Simulation summary

Formula & Space group & Case & Method & Magnetic moment [μB/atom] \\
\hline
WReSe2Te2 & P-6m2 & - & MS2 & 0.00 \\
LiVBr4 & I41md & - & DFT-PBE & 0.33 \\
LaCeBr6 & P-6 & +2% uniaxial strain along [11-20], other dimensions held & DFT-PBE & 0.12 \\
IrCo & R-3m & - & WC & 0.00 \\
RhCo & P-6m2 & +2% biaxial strain in the (0001) plane, other dimensions held & MS2 & 1.38 \\
CuMnSb & I-4m2 & -1.5% uniaxial strain along [100] & DFT-PBE & 0.00 \\
C14 ZrMn2 & P63/mmc & - & TPSS & 0.42 \\
MoVS4 & P-6m2 & +3% biaxial strain in the (0001) plane & LAK & 0.17 \\
ReCrO3F2 & P21/m & - & DFT (r2SCAN) & 0.43 \\
BeMnAsCl & Cm & on the lattice of BeMnPCl & DFT (LDA) & 0.00 \\
MnB2VO6 & R-3 & - & LDA+U & 0.60 \\
SnReSe4 & P-3m1 & at 0.5 GPa & rev-vdW-DF2 & 0.15 \\
CoPtNi & Imm2 & -1% biaxial strain in the (001) plane & DFT-PBE & 0.96 \\
α-Sr2CrO4 & - & - & DFT-PBE & 0.29 \\
TiWCo4 & Pmma & - & DFT (r2SCAN) & 1.04 \\
Co2Ni2Cu & R-3m & -3% biaxial strain in the (0001) plane & DFT-PBEsol & 0.86 \\